## Mg2CdHgSe4 [Pm]
GGA-PBEsol results
lowest optical phonon at the zone centre (negative if imaginary): 20.85 cm⁻¹

## NaAg2InCl6 [R3], -4.5% biaxial strain in the (0001) plane, other dimensions held
GGA-PBEsol results
lowest optical phonon at the zone centre (negative if imaginary): 39.89 cm⁻¹
mean electronic relative permittivity: 4.022
long-wavelength refractive index (mean over directions): 2.006

## galena (PbS) [Fm-3m], +2% biaxial strain in the (111) plane, other dimensions held
GGA-PBEsol results
lowest optical phonon at the zone centre (negative if imaginary): 22.77 cm⁻¹

## ZrAu5P [P4/mmm]
HSE results
lowest optical phonon at the zone centre (negative if imaginary): -78.13 cm⁻¹

## PdGaO2 [P63/mmc]
optPBE-vdW results
lowest optical phonon at the zone centre (negative if imaginary): 58.64 cm⁻¹

## Mg2SeBr2 [P-3m1]
r²SCAN+D3(BJ) results
lowest optical phonon at the zone centre (negative if imaginary): 66.63 cm⁻¹
mean lattice thermal conductivity at 300 K: 3.943 W/(m K)
lattice thermal conductivity across the c axis at 300 K: 5.473 W/(m K)
lattice thermal conductivity along the c axis at 300 K: 0.885 W/(m K)
mean lattice thermal conductivity at 300 K with a single isotope of each element: 3.988 W/(m K)

## Ni3C [R-3c], +2% biaxial strain in the (10-10) plane, other dimensions held
PET-OMAD-S (machine-learned potential) results
lowest optical phonon at the zone centre (negative if imaginary): 133.2 cm⁻¹

## AuAlS2 [P42/m]
rev-vdW-DF2 results
lowest optical phonon at the zone centre (negative if imaginary): 46.22 cm⁻¹

## AgCu2Sn [Ama2]
GGA-PBEsol results
lowest optical phonon at the zone centre (negative if imaginary): 60.29 cm⁻¹
electron-phonon coupling constant λ: 0.345
electrons' mean free path at 300 K: 12.09 nm

## Ga3AlBP5 [R3m], -0.75% [11-20] uniaxial strain
r²SCAN results
lowest optical phonon at the zone centre (negative if imaginary): 64.83 cm⁻¹

## V2AlC MAX phase [P63/mmc], (11-20) in-plane biaxial strain of -1%
MACE-MPA-0 (machine-learned potential) results
lowest optical phonon at the zone centre (negative if imaginary): 107.0 cm⁻¹

## Si2C3 [I-4m2], under 10 GPa
r²SCAN results
lowest optical phonon at the zone centre (negative if imaginary): 239.9 cm⁻¹
mean lattice thermal conductivity at 300 K: 121.0 W/(m K)
lattice thermal conductivity across the c axis at 300 K: 131.4 W/(m K)
mean lattice thermal conductivity at 300 K with a single isotope of each element: 131.0 W/(m K)